Calculated properties

* substitutionally disordered FCC Cu0.25Au0.75: r2SCAN mean q_Bader(Au) -0.12 e, mean q_Bader(Cu) 0.37 e